Computed values

With r2SCAN, we obtain for PbSrCrSnO6 in F-43m (fixed BaSrCrSnO6 cell) a spin polarisation near the Fermi level of 100 % and a largest spin moment on one atom of 2.161 μB.

With PBEsol, we obtain for Mn3Co4 in I4mm a spin polarisation near the Fermi level of 0.27 % and a largest spin moment on one atom of 2.652 μB.

With PBEsol, we obtain for FeIr3 in P63/mmc (fixed MoIr3 cell) a spin polarisation near the Fermi level of 50.99 % and a largest spin moment on one atom of 2.647 μB.

With r2SCAN, we obtain for Gd4SnPTe2 in Imma (C2/m atomic arrangement with 62% mixed pairs) a spin polarisation near the Fermi level of -8.36 %, a largest spin moment on one atom of 7.083 μB and an energy relative to the P2/m order with 46% unlike pairs of 72.91 meV/atom.

Calculations on Co4IrAl5 in P4/mmm with r2SCAN (remark: doubtful) yield a spin polarisation near the Fermi level of -7.75 % and a largest spin moment on one atom of 0.537 μB.

With HSE06, we obtain for Ti2Cr2C3 in R-3m (fixed Ti2Mo2C3 cell) a spin polarisation near the Fermi level of 35.35 % and a largest spin moment on one atom of 2.387 μB.

Calculations on Cr3Fe in Cmcm ((001) biaxial strain, ε = -2.4%) with r2SCAN (remark: doubtful) yield a spin polarisation near the Fermi level of 39.25 %, a largest spin moment on one atom of 2.099 μB and an energy relative to the unstrained cell of 130.8 meV/atom.

Calculations on RuCo4NiAl2 in R-3m with r2SCAN (remark: doubtful) yield a spin polarisation near the Fermi level of 36.14 %.

With r2SCAN, we obtain for SrMgCoGa2 in P4/mmm (FM ordering) a spin polarisation near the Fermi level of 36.33 % and a largest spin moment on one atom of 0.836 μB.

With LDA (VWN), we obtain for CoPt3Al2 in P4mm (remark: doubtful) a spin polarisation near the Fermi level of -27.91 % and a largest spin moment on one atom of 0.424 μB.

With r²SCAN+D4, we obtain for C2CuN2Se2 in C2/m (P = 0.5 GPa) a spin polarisation near the Fermi level of -12.45 %.

Calculations on Co7In in Fm-3m with r2SCAN yield a spin polarisation near the Fermi level of -63.94 %, a shear modulus (Hill average) of 56.60 GPa, a Young's modulus (Hill average) of 153.1 GPa, an elastic constant C11 of 198.8 GPa, an elastic constant C12 of 160.6 GPa and an elastic constant C44 of 112.6 GPa.

With PBEsol, we obtain for Co3Ge in Cmcm (FM ordering) a spin polarisation near the Fermi level of -27.06 % and a largest spin moment on one atom of 1.568 μB.

With r2SCAN, we obtain for MnBiO3 in Pm-3m (remark: doubtful) a spin polarisation near the Fermi level of 37.87 %.

Calculations on Ti2FeIr2CuGa2 in P-4m2 (P-4m2 atomic arrangement with 100% mixed pairs) with PBEsol (remark: doubtful) yield a spin polarisation near the Fermi level of 13.63 % and a largest spin moment on one atom of 0.263 μB.

Calculations on TiMoS2Te2 in P-6m2 ((0001) biaxial strain, ε = +2.25%) with LDA yield a spin polarisation near the Fermi level of 30.23 %.

Calculations on Fe2Ni in P-3m1 (-3% biaxial strain in the (11-20) plane) with PBEsol (remark: doubtful) yield a spin polarisation near the Fermi level of -25.77 % and an energy relative to the unstrained cell of 24.07 meV/atom.

With MGGAC, we obtain for EuAgSF in P4/nmm a spin polarisation near the Fermi level of 98.05 % and a largest spin moment on one atom of 6.553 μB.

Calculations on PrNi5 in P6/mmm ((0001) biaxial strain, ε = +0.8%) with PBEsol (remark: doubtful) yield a spin polarisation near the Fermi level of 78.84 %, a largest spin moment on one atom of 1.711 μB and an energy relative to the unstrained cell of -43.93 meV/atom.

Calculations on Sc2CoPb in P4/mmm with HSE06 yield a spin polarisation near the Fermi level of -7.88 %.

With rev-vdW-DF2, we obtain for MoSnS2Te2 in P-3m1 (fixed ZrSnS2Te2 cell) a spin polarisation near the Fermi level of 36.28 % and a largest spin moment on one atom of 1.896 μB.

With PBEsol, we obtain for Y2Ni3MnGe4 in P-4m2 ((001) biaxial strain, ε = -0.8%) (remark: doubtful) a spin polarisation near the Fermi level of 14.84 % and an energy relative to the unstrained cell of 1.169 meV/atom.

With PBEsol, we obtain for iron monoxide (FeO) in P63mc (fixed CoO cell) a spin polarisation near the Fermi level of -26.03 %.

With PBEsol, we obtain for Ce2Ir3PdSi4 in P-4m2 (P = 7.5 GPa) a spin polarisation near the Fermi level of 1.39 % and a largest spin moment on one atom of 0.095 μB.

With r2SCAN, we obtain for VPt3 in P63/mmc a spin polarisation near the Fermi level of 49.45 %, a shear modulus (Hill average) of 84.56 GPa, a Young's modulus (Hill average) of 228.9 GPa, an elastic constant C11 of 402.8 GPa, an elastic constant C12 of 199.6 GPa and an elastic constant C13 of 184.8 GPa.

With r2SCAN, we obtain for Hf2CrMoN2 in Amm2 (remark: doubtful: the run may have ended in a false, metastable or unconverged electronic or spin state) a spin polarisation near the Fermi level of 21.53 %.

With r2SCAN, we obtain for CeYAu4In2 in P4/mmm a spin polarisation near the Fermi level of 23.92 %.

Calculations on Al2VCr2N5 in R3m with PBEsol (remark: doubtful) yield a spin polarisation near the Fermi level of -8.35 % and a largest spin moment on one atom of 2.679 μB.

Calculations on Cs2IrF6 in Fm-3m (+2% biaxial strain in the (111) plane) with r2SCAN yield a spin polarisation near the Fermi level of -100 %, a largest spin moment on one atom of 0.718 μB and a mean in-plane stress, positive in tension of 0.519 GPa.

With PBEsol, we obtain for IrMn7 in Fm-3m (uniaxial ε_[001] = +1%, ε⊥ = 0) a spin polarisation near the Fermi level of 1.81 %, a largest spin moment on one atom of 0.040 μB, an energy relative to the unstrained cell of 1.428 meV/atom and a uniaxial stress, positive in tension of 4.476 GPa.

With rMS-RPBEl, we obtain for YCoF6 in R-3 (on the lattice of InCoF6) a spin polarisation near the Fermi level of -100 % and a largest spin moment on one atom of 3.198 μB.

With r2SCAN, we obtain for Y3CoZn2 in P4/mmm (P = 3 GPa) a spin polarisation near the Fermi level of -8.07 % and a largest spin moment on one atom of 1.480 μB.